First-principles data

Within DFT (PBEsol), a (11-20) slab of wurtzite magnesium selenide (slab thickness = 4.2 Å) is found to have a surface formation energy of 0.4 J m-2. Within DFT (PBEsol), a (001) slab of scheelite-type lutetium vanadate (slab thickness = 5.5 Å) is found to have a surface formation energy of 0.7 J m-2. A (11-20) slab of ZrHfC2 (R-3m, #166) (slab thickness = 6.6 Å) was studied in DFT (PBEsol), where its surface formation energy equals 3.6 J m-2. A (11-20) slab of hexagonal delafossite CuScO2 (slab thickness = 8.0 Å) was studied in MACE-MPA-0 (machine-learned potential), where its surface formation energy equals 1.1 J m-2. Within vdW-DF-C09, a (001) slab of niobium(IV) sulfide (NbS2) (P4_2/mnm, #136) (slab thickness = 4.9 Å) (remark: doubtful: it includes the strain energy of another functional's geometry) is found to have a surface formation energy of 1.3 J m-2. Within PET-OMat-S (machine-learned potential), a (0001) slab of beta-trisilicon tetranitride (slab thickness = 7.3 Å) is found to have a surface formation energy of 2.7 J m-2. Experimentally, Si3N4 (phase not stated) has a mean surface energy of 1.8 J/m² (clean powder). A (001) slab of cubic zirconium oxide sulfide (slab thickness = 11.4 Å) was studied in SevenNet-0+D3(BJ) (machine-learned potential), where its surface formation energy equals 1.7 J m-2. Within DFT (PBE), a (11-20) slab of Sn2CGe (R3m, #160) (slab thickness = 7.9 Å) is found to have a surface formation energy of 0.5 J m-2. A (110) slab of AlCuTi2 (Pmmm, #47) (slab thickness = 6.9 Å) was studied in EAM (force field), where its surface formation energy equals 1.3 J m-2. Within DFT (LDA), a (100) slab of GaIn3Te4 (I-42m, #121) (slab thickness = 8.2 Å) is found to have a surface formation energy of 0.3 J m-2. Within DFT (r2SCAN), the (10-11) surface of GeBi2Se2Te2 (R-3m) (7.1 Å film) (remark: doubtful: it includes the strain energy of another functional's geometry) is found to have a surface formation energy of 0.2 J m-2. Within DFT (PBEsol), the (11-20) surface of KYF4 (R-3m) (8.1 Å film) is found to have a surface formation energy of 0.4 J m-2. Within SevenNet-0+D3(BJ) (machine-learned potential), a (110) slab of chalcopyrite SnMgP2 (slab thickness = 8.4 Å) is found to have a surface formation energy of 0.8 J m-2. A (110) slab of PtRh (P4/mmm, #123) (slab thickness = 9.6 Å) was studied in DFT (LDA) (remark: doubtful: it includes the strain energy of another functional's geometry), where its surface formation energy equals 2.7 J m-2. Within r²SCAN+rVV10+SOC, a (11-20) slab of Pt2Ti2GeSi (R3m, #160) (slab thickness = 10.4 Å) (remark: doubtful: it includes the strain energy of another functional's geometry) is found to have a surface formation energy of 2.4 J m-2. Within PET-OMat-S (machine-learned potential), the (11-20) surface of CaMgGe2Si2 (R3m) (5.8 Å film) is found to have a surface formation energy of 0.7 J m-2. The (11-20) surface of NaYAsBr (R3m) (16.5 Å film) was studied in PET-OMat-S (machine-learned potential), where its surface formation energy equals 0.6 J m-2. A (110) slab of zircon-type lutetium(III) phosphate (I4_1/amd, #141) (slab thickness = 4.8 Å) was studied in DFT (r2SCAN), where its surface formation energy equals 1.1 J m-2. Within DFT (PBE), a (010) slab of GaAlScN3 (C2/c, #15) (slab thickness = 4.6 Å) is found to have a surface formation energy of 1.9 J m-2. A (010) slab of FeCo (Amm2, #38) (slab thickness = 8.0 Å) was studied in DFT (PBE), where its surface formation energy equals 2.3 J m-2. Within PET-OMat-S (machine-learned potential), a (110) slab of cubic aluminium nitride (F-43m, #216) (slab thickness = 9.3 Å) is found to have a surface formation energy of 2.3 J m-2. Within DFT (PBEsol), a (11-20) slab of AlGaSb2 (R3m, #160) (slab thickness = 6.5 Å) is found to have a surface formation energy of 0.6 J m-2. Within DFT (PBE), a (010) slab of löllingite (iron diarsenide) (slab thickness = 8.8 Å) (remark: doubtful) is found to have a surface formation energy of 1.3 J m-2. Within DFT (r2SCAN), a (10-10) slab of Mo3CP2 (R32, #155) (slab thickness = 4.7 Å) (remark: doubtful: it includes the strain energy of another functional's geometry) is found to have a surface formation energy of 2.2 J m-2. Within DFT (PBEsol), a (010) slab of AgLi2Cl3 (Immm, #71) (slab thickness = 7.9 Å) is found to have a surface formation energy of 0.2 J m-2. A (100) slab of MoWN2 (Imm2, #44) (slab thickness = 5.7 Å) was studied in rev-vdW-DF2 (remark: doubtful: it includes the strain energy of another functional's geometry), where its surface formation energy equals 2.3 J m-2. Within PET-OMAD-S (machine-learned potential), a (010) slab of MoTa (Cmmm, #65) (slab thickness = 13.8 Å) is found to have a surface formation energy of 2.7 J m-2. A (10-10) slab of CrGeTe2 (P-3m1, #164) (slab thickness = 14.4 Å) was studied in DFT (PBE), where its surface formation energy equals 0.2 J m-2. A (010) slab of CdPdO3 (Cc, #9) (slab thickness = 21.3 Å) was studied in DFT (PBEsol), where its surface formation energy equals 0.5 J m-2. A (010) slab of TaTiGe2 (Amm2, #38) (slab thickness = 8.9 Å) was studied in PET-OMat-S (machine-learned potential) (remark: doubtful), where its surface formation energy equals 1.4 J m-2. Within DFT (r2SCAN), the (11-20) surface of LiGaAsI (R3m) (12.4 Å film) (remark: doubtful: it includes the strain energy of another functional's geometry) is found to have a surface formation energy of 0.4 J m-2. A (100) slab of diplatinum silicide (Pt2Si) (I4/mmm, #139) (slab thickness = 9.8 Å) was studied in DFT (PBE) (remark: doubtful: it includes the strain energy of another functional's geometry), where its surface formation energy equals 1.5 J m-2.